initially bare Pd(111), after adsorbing 5.1 O per nm², 0.79 nm² cell
functional: r2SCAN+rVV10
remark: a rebuilt layer, which a real surface needn't reach; its electronic state is in doubt; r2SCAN+rVV10's magnetism here may be an artefact; this method missed its lab check on level shifts
surface work function: 5.84 eV
change in work function from the unmodified surface: 0.58 eV

slab of W(110) with preadsorbed O (0.50 ML, 2×1 pattern, threefold hollow positions) and 7.1 F atoms subsequently adsorbed per nm², A = 1.13 nm² per surface cell
functional: r2SCAN+rVV10
remark: a rebuilt layer, which a real surface needn't reach; this method missed its lab check on level shifts
surface work function: 6.15 eV
change in work function from the unmodified surface: 1.02 eV

Al3Ir (space group P63/mmc), free-standing 3.1 nm thick (0001) film, 24 atomic layers, both faces Al-terminated and cut 1.32 Å above the next Al/Ir layer
functional: RPBE on rescaled r2SCAN geometries
remark: this method missed its lab check on elements' work functions
Φ: 3.74 eV

PdSi (space group Pnma), free-standing 0.99 nm diameter [010] nanowire, 18 atoms per repeat, as Pd9Si9
functional: PBEsol on rescaled r2SCAN geometries
remark: this method missed its lab check on elements' work functions
Φ: 4.63 eV

Pd2Si (space group P-62m), free-standing 0.87 nm diameter [2-1-10] nanowire, 27 atoms per repeat, as Pd18Si9
functional: DFT (r2SCAN)
remark: this method missed its lab check on elements' work functions; partly reconstructed from the ideal cut
Φ: 4.40 eV

NTa (space group P-6m2), suspended (0001)-oriented film, 1.3 nm in thickness,, thickness 9 atomic layers, two Ta-terminated surfaces, plus an ordered top-side H adlayer, areal density 6.7 at./nm²
functional: DFT (r2SCAN)
remark: this method missed its lab check on elements' work functions
electron work function W, mean of the top and bottom sides: 4.99 eV

In adatom on freestanding perfect graphene, biaxially stretched by 4%, adsorption configuration, supercell of 72 atoms excluding the adatom
functional: r2SCAN+rVV10
electron work function at the surface on the atom's side: 3.49 eV

Al3Ru2 (space group I4/mmm), isolated [110] wire in vacuum, 0.77 nm in diameter,, modeled as a periodic Al9Ru6 cell of 15 atoms
functional: PBEsol on rescaled r2SCAN geometries
remark: this method missed its lab check on elements' work functions
Φ: 4.23 eV

OsSi (space group Pm-3m), free-standing 0.87 nm diameter [111] nanowire, 24 atoms per repeat, as Os12Si12
functional: PBEsol on rescaled r2SCAN geometries
remark: this method missed its lab check on elements' work functions
Φ: 5.00 eV

Nb (space group Im-3m), suspended (110)-oriented film, 1.17 nm in thickness,, thickness: 5 atomic layers, adsorbate: H (ordered, top side only), coverage: 6.4 atoms/nm²
functional: DFT (r2SCAN)
remark: this method missed its lab check on elements' work functions
electron work function W, mean of the top and bottom sides: 4.50 eV

Mo3Al (space group Pm-3n), free-standing 1.42 nm thick (100) film, 11 atomic layers, both faces Al/Mo-terminated
functional: DFT (r2SCAN)
remark: this method missed its lab check on elements' work functions
Φ: 4.66 eV

adlayer of tmeda on Al-terminated NiAl(100), 1.49 nm² cell, tmeda: tetramethylethylenediamine
functional: rev-vdW-DF2
work function at a coverage of 0.7 per nm²: 2.94 eV
mean Bader charge per adsorbate at 0.7 per nm²: -0.36 e
work function at a coverage of 1.3 per nm²: 2.12 eV
mean Bader charge per adsorbate at 1.3 per nm²: -0.44 e
work function at a coverage of 2.7 per nm²: 1.88 eV
mean Bader charge per adsorbate at 2.7 per nm²: -0.24 e

Br-covered Mo(100) at a coverage of 2.5 Br atoms/nm², starting from the clean surface, A = 0.79 nm² per surface cell
functional: r2SCAN+rVV10
remark: r2SCAN+rVV10's magnetism here may be an artefact; this method missed its lab check on level shifts
surface work function: 4.16 eV
change in work function from the unmodified surface: 0.00 eV

Pd2Al3 (space group P-3m1), free-standing 0.64 nm diameter [10-10] nanowire, 15 atoms per repeat, as Al9Pd6
functional: RPBE on rescaled r2SCAN geometries
remark: this method missed its lab check on elements' work functions; partly reconstructed from the ideal cut
Φ: 4.15 eV

F-covered Rh(111) at a coverage of 4.0 F atoms/nm², starting from the clean surface, A = 0.75 nm² per surface cell
functional: rev-vdW-DF2//r2SCAN+rVV10
remark: r2SCAN+rVV10 missed its lab check on level shifts; r2SCAN+rVV10's magnetism here may be an artefact
surface work function: 6.01 eV
change in work function from the unmodified surface: 0.57 eV

initially bare Au(100), after adsorbing 0.7 F per nm², 1.34 nm² cell
functional: r2SCAN+rVV10
remark: this method missed its lab check on level shifts
surface work function: 5.41 eV
change in work function from the unmodified surface: 0.29 eV